Simulation summary

1. Mo3CrAgO8 [Cm]: PBE+U V/N 12.8 Å^3/atom
2. Bi2S2Te [I4/mmm], at 2 GPa: SevenNet-0 (machine-learned potential) (remark: doubtful: it relaxed to a cell whose proportions differ from the given one's by over 8%) V/N 26.5 Å^3/atom